Computed values

crystal, system, theory, remark, result
amorphous Ga-Zn-O with Ga:Zn = 5:1, "O atom (bonded to 2 Ga and 1 Zn; 2.32 Å from the defect) at interstitial H (charge -1; as a hydroxyl; nearest metals Ga at 2.4 Å, Ga at 2.5 Å, Zn at 2.8 Å, Ga at 2.9 Å and Ga at 3.0 Å)", LAK on r2SCAN geometries, such values missed their lab check; a learned potential made the glass; metals trap two of the electrons; includes a lasting rearrangement of the glass, nuclear quadrupole coupling constant C_Q of ¹⁷O 4.28 MHz
reaction Co(Cp)* → Co(cyclo[CCHCHCHCH])* + H* on Co/Si-terminated CoSi2(110), -, harmonic transition-state theory on RPBE//rev-vdW-DF2, -, log₁₀ of the forward rate constant k_f (s⁻¹) at 200 °C 5.3; log₁₀ of the forward rate constant k_f (s⁻¹) at 300 °C 6.8; log₁₀ of the forward rate constant k_f (s⁻¹) at 400 °C 7.9; log10 of the backward rate constant in site⁻¹ s⁻¹ at 300 °C and unit coverages 6.3